Calculated properties

* SiO<sub>2</sub> over Si<sub>3</sub>N<sub>4</sub>, Si atom (bonded to 3 N at 1.60 to 1.68 Å; 2.1 Å from the defect's centre; 6.6 Å into the amorphous Si3N4 from the interface) at an N vacancy (charge 0; spin moment 1 μB; 6.2 Å into the amorphous Si3N4 from the interface) in a stack: HSE06 hybrid DFT (remark: one small model of the interface) intrinsic-atomic-orbital (IAO) charge of Si (ground state) 1.42 e
* SiO<sub>2</sub> film on (1-100)-oriented 4H-SiC, Si atom (bonded to 3 O at 1.64 to 1.67 Å; 2.1 Å from the defect's centre; 5.9 Å into the amorphous SiO2 from the interface) at an O vacancy (charge +1; spin moment 1 μB; 4.6 Å into the amorphous SiO2 from the interface) in a stack: HSE06 hybrid DFT (remark: one small model of the interface; atoms move off their sites) intrinsic-atomic-orbital (IAO) charge of Si (ground state) 1.40 e
* amorphous Hf0.5Zr0.5O2 on amorphous SiO2, Si atom (bonded to 3 O at 1.60 to 1.65 Å and 1 Si at 2.58 Å; 1.4 Å from the defect's centre; 3.4 Å into the amorphous SiO2 from the interface) at an O vacancy (charge 0; 3.1 Å into the amorphous SiO2 from the interface) in a stack: HSE06 hybrid DFT (remark: one small model of the interface) intrinsic-atomic-orbital (IAO) charge of Si (ground state) 1.46 e
* Si3N4 on the polar faces of Al0.25Ga0.75N, Si atom (bonded to 4 N at 1.65 to 1.88 Å; 1.8 Å from the defect's centre; 2.9 Å into the amorphous Si3N4 from the interface at the N face (000-1) of Al0.25Ga0.75N) at an N vacancy (charge +3; 2.3 Å into the amorphous Si3N4 from the interface at the N face (000-1) of Al0.25Ga0.75N) in a stack: HSE06 hybrid DFT (remark: one small model of the interface; includes a wider rearrangement of the stack; atoms move off their sites; the defect has rebonded away from its first site; a lower structure may be missing) intrinsic-atomic-orbital (IAO) charge of Si (ground state) 1.50 e